Computed values

LC-ωPBE-D3(BJ)/SMD//B3LYP-D4 predicts that aqueous Ge–Ge hydrolysis of the germanium model cluster Ge(GeH3)(OH)2–GeH3 (microsolvated by 3 additional waters, in pure water, associative channel) (remark: this method missed its lab check; in ωB97M-V/SMD it lies below a neighboring minimum, so is no barrier from that side) has a first transition-state free energy with respect to infinitely separated reactants (germanium–oxygen bond formation and hydrogen transfer, 25 °C) of 102.3 kJ mol⁻¹ and a relative free energy of TS3 (2 H transfers, 25 °C, isolated reactants = 0) of 140.7 kJ mol⁻¹.

LC-ωPBE-D3(BJ)/SMD//B3LYP-D4 predicts that the aqueous cleavage of the Si-O bond of SiH2(OSiH3)-OSiH3 (a cluster model of hydrogen silsesquioxane) by water (3 further explicit waters, in pure water, associative path) (remark: this method missed its lab check; in ωB97M-V/SMD it lies below a neighboring minimum, so is no barrier from that side; the vibrations don't confirm a saddle) has a Gibbs energy of activation Δ‡G for TS1 measured from the isolated reactants (formation of the Si-O bond, 25 °C) of 39.9 kJ mol⁻¹.

PBE0-D3(BJ)/SMD//B3LYP-D4 predicts that the aqueous cleavage of the Si-Cl bond of SiH(SiH3)2-Cl (a cluster model of silicon after a halogen's etch) by water (3 further explicit waters, in pure water, associative path) (remark: this method missed its lab check; no saddle was found, so a constrained structure stands in for it) has a Gibbs energy of activation Δ‡G for TS1 measured from the isolated reactants (formation of the Si-O bond, 25 °C) of 30.2 kJ mol⁻¹.

ωB97M-V/SMD//B3LYP-D4 predicts that the aqueous cleavage of the Si-Si bond of SiH2(OH)-SiH2CH3 (a cluster model of carbon-doped silicon) by HF (3 further explicit waters, etchant at 1 mol/L, associative path) (remark: this method missed its lab check; in ωB97M-V/SMD it lies below a neighboring minimum, so is no barrier from that side) has a ΔG_TS1 vs. isolated reactants (Si–F bond making plus 2 H transfers, T = 25 °C) of 57.4 kJ mol⁻¹.

PBE0-D3(BJ)/SMD//B3LYP-D4 predicts that F⁻-promoted Si–O bond hydrolysis of the SiO2 cluster model Si(OH)2F-OSi(OH)3 in water (associative pathway, 3 additional explicit waters, etchant concentration 1 mol/L) (remark: this method missed its lab check; in ωB97M-V/SMD it lies below a neighboring minimum, so is no barrier from that side) has a Gibbs energy of activation Δ‡G for TS1 measured from the isolated reactants (formation of the Si-O bond, 25 °C) of 16.4 kJ mol⁻¹.

PBE0-D3(BJ)/SMD//B3LYP-D4 predicts that the oxidation of the germanium model compound Ge(GeH3)F2–GeH3 at its Ge–Ge bond by the HO2⁻ anion in water (with 3 extra water molecules treated explicitly, 1 mol L⁻¹ etchant, oxidation via a multistep mechanism) (remark: this method missed its lab check; no saddle was found, so a constrained structure stands in for it) has a Gibbs energy of activation Δ‡G for TS1 measured from the isolated reactants (formation of the Ge-O bond, 25 °C) of 22.3 kJ mol⁻¹.

LC-ωPBE-D3(BJ)/SMD//B3LYP-D4 predicts that hydrolytic cleavage of the Ge–O bond in a GeF3-OSiH3 cluster representing the oxide of SiGe in water (microsolvated by 3 additional waters, in pure water, associative channel) (remark: this method missed its lab check; no saddle was found, so a constrained structure stands in for it) has a Gibbs energy of activation Δ‡G for TS1 measured from the isolated reactants (formation of the Ge-O bond, 25 °C) of 26.6 kJ mol⁻¹.

r²SCAN-D4/SMD//B3LYP-D4 predicts that the wet-etch reaction in which aqueous HF2⁻ breaks the Ge-Ge bond of germanium modeled as a GeHF2-GeH3 cluster (associative pathway, 3 additional explicit waters, etchant concentration 1 mol/L) (remark: this method missed its lab check; no saddle was found, so a constrained structure stands in for it) has a first transition-state free energy with respect to infinitely separated reactants (germanium–fluorine bond formation and hydrogen transfer, 25 °C) of 25.3 kJ mol⁻¹.

LC-ωPBE-D3(BJ)/SMD//B3LYP-D4 predicts that the aqueous cleavage of the Si-O bond of SiH3-OSiH3 (a cluster model of hydrogen silsesquioxane) by acid hydrolysis with H3O⁺ (associative pathway, 3 additional explicit waters, etchant concentration 1 mol/L) (remark: this method missed its lab check; no saddle was found, so a constrained structure stands in for it; in ωB97M-V/SMD it lies below a neighboring minimum, so is no barrier from that side; probably too high, as the hydronium must stay beside the bond) has a Gibbs energy of activation Δ‡G for TS1 measured from the isolated reactants (formation of the Si-O bond, 25 °C) of 71.3 kJ mol⁻¹.

LC-ωPBE-D3(BJ)/SMD//B3LYP-D4 predicts that the aqueous cleavage of the Si-O bond of SiF-O at a corner of the cage Si4O6, whose other corners bear H (a cluster model of SiO2) by F⁻ (3 further explicit waters, etchant at 1 mol/L, associative path) (remark: this method missed its lab check; in ωB97M-V/SMD it lies below a neighboring minimum, so is no barrier from that side) has a Gibbs energy of activation Δ‡G for TS1 measured from the isolated reactants (formation of the Si-F bond, 25 °C) of 40.0 kJ mol⁻¹.

ωB97M-V/SMD//B3LYP-D4 predicts that the aqueous cleavage of the Ge-Ge bond of Ge(OGeH3)3-GeH3 (a cluster model of germanium under its native oxide) by water (microsolvated by 3 additional waters, in pure water, associative channel) (remark: this method missed its lab check; in ωB97M-V/SMD it lies below a neighboring minimum, so is no barrier from that side) has a ΔG_TS1 vs. isolated reactants (Ge–O bond making plus 2 H transfers, T = 25 °C) of 89.8 kJ mol⁻¹.

ωB97M-V/SMD//B3LYP-D4 predicts that the cleavage by aqueous H3PO4 of the Si–N bond of Si(OH)2-NH in cyclic Si(OH)2NH(SiH2NH), a cluster model for silicon nitride (associative pathway, 3 additional explicit waters, etchant concentration 1 mol/L) (remark: this method missed its lab check; no saddle was found, so a constrained structure stands in for it) has a ΔG_TS1 vs. isolated reactants (Si–O bond making plus 3 H transfers, T = 25 °C) of 11.2 kJ mol⁻¹.

LC-ωPBE-D3(BJ)/SMD//B3LYP-D4 predicts that B-O bond cleavage in BF2-OSi(OH)3 (a borosilicate glass cluster model) by F⁻ in aqueous solution (associative pathway, 3 additional explicit waters, etchant concentration 1 mol/L) (remark: this method missed its lab check; no saddle was found, so a constrained structure stands in for it; in ωB97M-V/SMD it lies below a neighboring minimum, so is no barrier from that side) has a Gibbs energy of activation Δ‡G for TS1 measured from the isolated reactants (formation of the B-O bond, 25 °C) of 16.0 kJ mol⁻¹.

DLPNO-CCSD(T)/CBS//B3LYP-D4 plus ωB97M-V/SMD solvation predicts that the reaction SiH2F-SiH3 + HF2⁻ (Si-Si cleavage, aqueous, Si cluster model) (associative pathway, 3 additional explicit waters, etchant concentration 1 mol/L) (remark: this method missed its lab check; no saddle was found, so a constrained structure stands in for it) has a Gibbs energy of activation Δ‡G for TS1 measured from the isolated reactants (formation of the Si-F bond, 25 °C) of 32.5 kJ mol⁻¹.

LC-ωPBE-D3(BJ)/SMD//B3LYP-D4 gives hydrolytic cleavage of the Ge–O bond in a Ge(OH)3-OSi(OH)3 cluster representing the oxide of SiGe in water (microsolvated by 3 additional waters, in pure water, associative channel) (remark: this method missed its lab check; in ωB97M-V/SMD it lies below a neighboring minimum, so is no barrier from that side) a Gibbs energy of activation Δ‡G for TS1 measured from the isolated reactants (formation of the Ge-O bond, 25 °C) of 24.4 kJ mol⁻¹, a Gibbs free energy of TS2 (2 H transfers) relative to the separated reactants at 25 °C of 46.2 kJ mol⁻¹ and a Gibbs energy ΔG of transition state 3 (hydrogen transfer step) with respect to infinitely separated reactants at 25 °C of 47.1 kJ mol⁻¹.

ωB97M-V/C-PCM//B3LYP-D4 gives the breaking of the Hf-O bond in a cluster model of HfO2, Hf(OH)2F-OHf(OH)3, by aqueous H2O2 along a pathway that preserves the latter's O-O bond (with 3 extra explicit water molecules and 1 M etchant, route where the new group first attaches to the metal) (remark: this method missed its lab check; no saddle was found, so a constrained structure stands in for it; includes the metal's uptake of water; the metal may hold too few waters; forms with a further bridge, which can be much lower, were left out) a Gibbs energy of activation Δ‡G for TS1 measured from the isolated reactants (formation of the Hf-O bond, 25 °C) of -71.4 kJ mol⁻¹.